First-principles data

1. substitutional Mn on Al sites at the IrAl(110)/TaN(0001) interface (WC-type TaN, Ta-terminated), areal solute density 1/1.14 nm⁻², commensurate 9:16 surface cells, θ = 5.9°, ε(TaN) = -0.4%, -4.2%: RPBE (remark: the same calculation in r2SCAN missed its lab check; an idealized interface, with no sites tried inside the TaN; the conductor would break within itself first) free-surface minus interface segregation energy per solute atom (Rice-Wang, negative = embrittling), with the solute on the IrAl fracture surface 0.39 eV
2. Ge₄SeS₃ in P-1, Ca incorporated on the Ge sublattice, ordered-alloy cell, site 2i, S coordination number 3, mean interatomic distance to these S atoms 2.44 Å: r2SCAN+rVV10 with HSE06 band edges only thermodynamically stable charge state 0.00 e
3. initially clean Al(110) with 2.2 O atoms added per nm², recoil ejection of O from the surface, 0.90 nm² slab at 0 K, outermost O launched along the outward normal, 3 bonds to substrate Al: r2SCAN molecular dynamics (remark: this method missed its lab check on differences between elements' cohesive energies) recoil energy threshold 9.19 eV, minimum recoil energy for ejection over the removal energy at frozen geometry 1.24
4. α-cristobalite SiO2(101) with 4.9 single silanols per nm², band of the O-H stretch of weakly hydrogen-bonded OH bonded to Si (the higher in wavenumber of 2 such; 2 modes per cell) at the reacting site before the step O-H* + Ru(EtCp)(dmpd) → O-Ru(dmpd)* + EtCpH (dmpd = 2,4-dimethylpentadienyl), 1.6 nm² cell: DFT-PBEsol mean length of the bonds involved in the stretch 0.979 Å
5. CHNH at Al-terminated ZrAl₃(110) (D0₂₃ phase): optB88-vdW//rev-vdW-DF2 (remark: the same calculation in rev-vdW-DF2 missed its lab check) E_form (ref. CH₄(g), NH₃(g), H₂(g)) 0.86 eV
6. a-InGaZnO (In:Ga:Zn = 1:1:4), hydroxyl's O at interstitial H (charge +1): HSE06 ΔSCF on r2SCAN geometries (remark: a learned potential made the glass; most sites include a lasting rearrangement of the glass) 1-standard-deviation spread of the O 1s XPS chemical shift over 23 sites 0.50 eV
7. gaseous InOCl, name: chlorooxoindium: binary-encounter-Bethe (BEB) theory on G0W0 levels//ωB97X-D3(BJ) (remark: not checked against measurements) total electron-impact ionization cross section Q_ion(10 eV) 0.0184 Å², total electron-impact ionization cross section Q_ion(12 eV) 0.434 Å², total electron-impact ionization cross section Q_ion(15 eV) 1.56 Å², total electron-impact ionization cross section Q_ion(20 eV) 3.60 Å², total electron-impact ionization cross section Q_ion(30 eV) 6.23 Å², total electron-impact ionization cross section Q_ion(50 eV) 8.70 Å²
8. initially bare Si(100), with buckled dimers (p(2×2)), then modified (added Cl: 10.2 per nm²), recoil ejection of Cl from the surface, kick along the outward normal to the Cl atom, which has 1 Cl-Si bond to the surface and is outermost, 1.18 nm² cell at 0 K: DFT (r2SCAN) length of the Cl-Si bond anchoring it to the surface prior to recoil 2.04 Å, atoms-in-molecules (AIM) charge on the kicked Cl before the impulse -0.72 e
9. HfZrO₄ (HZO) in Pc, H–W complex (Hᵢ–W(Hf)), polar orthorhombic phase, Hf and Zr in alternate (001) planes, charge -2, spin 1/2, about C1 symmetry, nucleus: O with 2 Zr at 2.03 to 2.15 Å and 1 Hf at 2.12 Å, 3.25 Å from the atom with the most spin: hybrid DFT (HSE06) smallest-magnitude principal value of the ¹⁷O hyperfine tensor -4.82 MHz, oxygen-17 hyperfine interaction tensor eigenvalue with the middle absolute value -4.84 MHz, principal component of A(¹⁷O) with the largest absolute value -9.40 MHz, core-polarization contribution to the ¹⁷O isotropic hyperfine coupling constant 0.92 MHz
10. SrMoO₃(001)/BaTiO₃(001)/SrRuO₃(001) stack, listed top to bottom, with both electrodes SrO-terminated and tetragonal P4mm BaTiO₃, short-circuited, 17 cation planes thick, ending in TiO2, cubic perovskite SrRuO3 and cubic perovskite SrMoO3 strained to fit the film, abrupt single-domain model, polarized away from the top interface, reached by spontaneous reversal from the opposite polarity, planes counted from the interface that the polarization points away from: r2SCAN+rVV10 (remark: not checked against measurements) average cation Bader charge in cation layer 7 2.29 e, average cation Bader charge in cation layer 8 1.56 e, average cation Bader charge in cation layer 9 2.29 e, average cation Bader charge in cation layer 10 1.56 e, average cation Bader charge in cation layer 11 2.29 e, average cation Bader charge in cation layer 12 1.56 e
11. amorphous form of Ga₂O₃, O atom (bonded to 3 Ga; 2.84 Å from the defect) at an O vacancy (charge 0; the missing O was bonded to 3 Ga; nearest metals Ga at 1.7 Å, Ga at 1.7 Å, Ga at 2.1 Å, Ga at 3.1 Å and Ga at 3.2 Å): DFT (r2SCAN) (remark: such values missed their lab check; a learned potential made the glass) ¹⁷O QCC (C_Q) 6.28 MHz, asymmetry parameter η of the electric field gradient tensor 0.43
12. V_O defect in the interface region of a-La₂O₃ on a-SiO₂, mixed La/Si coordination (2 La, 1 Si), 0.1 Å inside a-SiO₂ from interface 2: hybrid DFT (HSE06) (remark: one site in one model; a nearby site is lower; a lower state of another sort isn't counted; includes a wider rearrangement of the stack; not converged with the cell's size; this method missed its lab check; includes rebonding) total mass-weighted displacement, +2/0 34.2 amu^½ Å
13. a-InGaZnO (In:Ga:Zn = 3:2:1), Zn atom (bonded to 4 O; to 5 O without the defect; 2.24 Å from the defect) at an O vacancy (charge 0; the missing O was bonded to 2 In, 1 Ga and 1 Zn; nearest metals In at 1.7 Å, Ga at 1.8 Å, Zn at 2.2 Å, In at 2.4 Å and In at 3.4 Å): LAK on r2SCAN geometries (remark: such values missed their lab check; a learned potential made the glass) C_Q (e²qQ/h) of ⁶⁷Zn 21.3 MHz
14. bare Pd(111), C atom (in CO; bonded to O, and to 3 Pd of the surface) of the adsorbed product of the step CoCp(CO)2 → Co(C5H5)(CO)* + CO*, coverage 0.95 per nm²: RPBE ΔSCF on r2SCAN+rVV10 geometries (remark: not checked against measurements; may be in another magnetic state; the product may have lower forms) C 1s binding energy plus the adsorbate-free surface's work function, minus the 1s binding energy of C bonded to O and Co in gas-phase CoCp(CO)2 -1.93 eV
15. cubic yttrium(III) oxide in Ia-3, vacancy–F complex (Vac(Y)–F(O)), charge -1, spin 1/2, on the Y site with 6 O at a mean 2.28 Å, about C1 symmetry, nucleus: Y with 6 O at 2.11 to 2.40 Å, 2.4 Å from the atom with the most spin: DD-PBE0 on HSE06 geometries (remark: this charge is never the stable one; the isotropic part lacks core polarization) A_iso(⁸⁹Y) 5.12 MHz, anisotropic ⁸⁹Y hyperfine parameter b (A∥ = a + 2b) -0.69 MHz
16. the reaction CH3OH* → CH3* + OH* on Ir(211) precovered with 1.6 hfac per nm², 1.82 nm² cell, hfac: hexafluoroacetylacetonate: harmonic transition-state theory on r2SCAN+rVV10//rev-vdW-DF2 (remark: the same calculation in rev-vdW-DF2 missed its lab check on clean surfaces' barriers) log10(k_f/s⁻¹) at 200 °C -3.9, log10(k_f/s⁻¹) at 300 °C -0.8, log10(k_f/s⁻¹) at 400 °C 1.4, log10 of the reverse rate constant in s⁻¹ at 300 °C, per site at unit coverages -7.9
17. cubic diamond (carbon), substitutional Fe, charge -1, spin 1/2, about C3v symmetry, nucleus: C with 4 C at 1.52 to 1.55 Å, 3.84 Å from the atom with the most spin, mean of 3 alike: PBEsol on HSE06 geometries carbon-13 contact hyperfine coupling 27.0 MHz, ¹³C anisotropic hyperfine parameter b (A∥ = a + 2b) 2.09 MHz, Voronoi spin population of the atom 0.019 electrons
18. monoclinic ZrO2 in P21/c, F on O's site next to Hf on Zr's site, charge 0, spin 1/2, on the O site with 3 Zr at a mean 2.09 Å, about C1 symmetry, nucleus: Hf with 6 O at 2.04 to 2.24 Å and 1 F at 2.12 Å, part of the defect, 4.18 Å from the atom with the most spin: DD-PBE0 on HSE06 geometries Voronoi spin population of the atom 0.002 electrons
19. H loss from adsorbed SiH₂I₂ to give SiHI₂* and H* on the Co/Si termination of CoSi(100) after preadsorption of 4.3 PF₃/nm², cell cross-section 1.17 nm^2: RPBE//rev-vdW-DF2 (remark: not checked against measurements) reaction energy for separately adsorbed reactants and products 0.79 eV
20. cleavage of the scandium-nitrogen (Sc-N) bond of the ScN model cluster ScCl₂(H₂O)-NHSc(OH)₂(H₂O) by H₂O₂ in water, the O-O bond of H₂O₂ remaining whole, 3 additional explicit waters, etchant concentration 1 mol/L, via initial coordination of the entering group to the metal: B3LYP-D4/C-PCM (remark: this method missed its lab check; rough, as its top isn't a saddle; the metal has fewer neighbors than in many solids, so may react far more easily than its film; the metal may hold too few waters; ωB97M-V's barriers on metals are below measured ones; forms with a further bridge, which can be much lower, were left out) increase in Gibbs energy at 25 °C across the pair of points setting the barrier in ωB97M-V 41.5 kJ mol⁻¹
21. alpha-Al2O3 in R-3c, Ca on Al's site next to interstitial Cu, charge +2, spin 1, about C1 symmetry, nucleus: O with 4 Al at 1.90 to 2.13 Å and 1 Cu at 1.92 Å, 1.92 Å from the atom with the most spin: r2SCAN on HSE06 geometries (remark: in a test radical the isotropic part was over 25% off the all-electron value) ¹⁷O isotropic hyperfine coupling constant -22.8 MHz, uniaxial hyperfine constant b of the oxygen-17 nucleus (A∥ = a + 2b) -15.2 MHz
22. TiN (titanium mononitride) in Fm-3m, cleavage fracture on a (100) plane decorated with O_N substitutional defects, O sheet, 2.79 per nm² or 1 per 4 primitive cells of the plane, charge-balanced cell, separation between atomic planes 2.12 Å apart, outermost atoms Ti and N on either side: RPBE on rescaled r2SCAN geometries (remark: not checked against measurements) change in work of separation per O solute atom vs. the undoped crystal, without surface relaxation -0.32 eV, σ_max of the rigid traction–separation curve (estimated at the r²SCAN peak position) 25.7 GPa, relative change in peak traction compared with the pure crystal, estimated at the r2SCAN peak opening -4.7 %
23. Ga at a Σ = 7 (321)[-111] symmetric tilt boundary in BCC Mo, most energetically favourable site, 1 impurity atom per 0.93 nm²: DFT (r2SCAN) minimum Ga-Mo distance from the solute 2.55 Å, Q_Bader(Ga solute) -0.38 e, atomic volume of the Ga solute (Voronoi) 15.4 Å^3
24. interstitial nitrogen just below the Si/Ti-terminated (0001) surface of Ti₅Si₃, adsorbate density 10.4 N nm⁻² (5/cell), lowest-energy position of the weakest-bound atom for depths from 2.15 to 4.3 Å, remaining adsorbates on the surface: rev-vdW-DF2 (remark: metastable, as a structure with one of the layer's atoms under the surface lies lower) magnitude of the largest host-atom displacement from all N in the simulation cell 0.95 Å, substrate deformation energy per supercell caused by all its N atoms 2.08 eV